* rock-salt ZnS in Fm-3m: SevenNet-0 (machine-learned potential) frequency of the highest optical mode at Γ in the computed cell 208.7 1/cm
* NaAgHgSiSeTe₃ in P1: SG4 frequency of the highest optical mode at Γ in the computed cell 406.3 1/cm
* barium peroxide in Immm: r²SCAN+D3(BJ)-ATM frequency of the highest optical mode at Γ in the computed cell 874.2 1/cm
* ordered AlP₀.₇₅Sb₀.₂₅ in Pmm2: r2SCAN frequency of the highest optical mode at Γ in the computed cell 434.1 1/cm
* anatase-type tin dioxide in I4₁/amd: PBEsol frequency of the highest optical mode at Γ in the computed cell 720.5 1/cm
* FeCu2Pt in P4/mmm: MACE-MPA-0 (machine-learned potential) frequency of the highest optical mode at Γ in the computed cell 240.8 1/cm
* cuprous aluminum tetrachloride in C2: PBEsol (remark: doubtful: it relaxed to a cell whose proportions differ from the given one's by over 8%) frequency of the highest optical mode at Γ in the computed cell 492.4 1/cm
* Au₃Li in Fmmm: PET-OMat-S (machine-learned potential) frequency of the highest optical mode at Γ in the computed cell 278.6 1/cm
* Ga₃PSb₂ in I-4m2: PBEsol frequency of the highest optical mode at Γ in the computed cell 316.2 1/cm
* BaCaNiSbO6 in F-43m: PET-OMAD-S (machine-learned potential) frequency of the highest optical mode at Γ in the computed cell 650.7 1/cm
* HfZrO4 in Pc: PBEsol frequency of the highest optical mode at Γ in the computed cell 719.4 1/cm, energy of mixing ΔE_mix (reference states: HfO₂ and ZrO₂, both in space group Pca21) 0.108 meV per atom
* ordered PbSnSe₀.₅S₀.₅Te in Pm: LDA (remark: doubtful: differences from other cells or methods may come from unequal k-meshes, smearings or other settings) frequency of the highest optical mode at Γ in the computed cell 167.0 1/cm